We ran HSE06 ΔSCF on r²SCAN+rVV10 geometries on a surface O atom (bonded to H and Si, and to Hf of the adsorbate; donating an H bond to O; 0.1 Å below the adsorbate-free surface's top heavy atom) beside the adsorbed product of the step O-HfI3* + H2O → O-HfI2(OH)* + HI (earlier: HfI4 binds at O-H and loses I as HI) on hydroxylated α-cristobalite SiO2(101) (single silanols, 4.9 OH/nm²) (adsorbate coverage of 0.61 per nm²) (remark: its lab check passed, but had no case like this; the product may have lower forms) and found that its O 1s XPS binding energy referred to the vacuum level of the surface before adsorption and calibrated to a single measured peak is 539.39 eV and its O 1s relative binding energy (substrate line set to zero) is 1.44 eV.

We ran r²SCAN ΔSCF on r²SCAN+rVV10 geometries on a surface O atom (bonded to H and Al, and to W of the adsorbate; 0.6 Å below the adsorbate-free surface's top heavy atom) beside reacted W(NtBu)2(NMe2)2 (turned into C12H31N4W (with H from the slab, on O)) on amorphous Al2O3 with 7.2 OH groups/nm² (adsorbate coverage of 0.45 per nm²) (remark: its lab check passed, but had no case like this; one small patch, and a learned potential made the glass; the surface is metastable, as it has a lower form; other products may be lower) and found that its O 1s XPS binding energy referred to the vacuum level of the surface before adsorption and calibrated to a single measured peak is 537.14 eV, its O 1s relative binding energy (substrate line set to zero) is 1.11 eV, its O 1s XPS shift due to initial-state effects, measured from the substrate's own peak is 0.83 eV and its O 1s final-state shift vs. the substrate line is 0.28 eV.

When a surface O atom (bonded to H and Hf, and to Si of the adsorbate; donating an H bond to O; 0.4 Å above the adsorbate-free surface's top heavy atom) beside reacted SiMe3(OMe) (split into C3H9Si (on O) and CH3O (on Hf)) on hydroxylated monoclinic HfO2 (-111) facet with 2.3 terminal OH and 2.3 μ-OH groups per nm² (adsorbate coverage of 0.76 per nm²) is calculated with HSE06 ΔSCF on r²SCAN+rVV10 geometries (remark: its lab check passed, but had no case like this; other products may be lower), the O 1s XPS binding energy referred to the vacuum level of the surface before adsorption and calibrated to a single measured peak is 537.45 eV and the O 1s relative binding energy (substrate line set to zero) is 2.26 eV.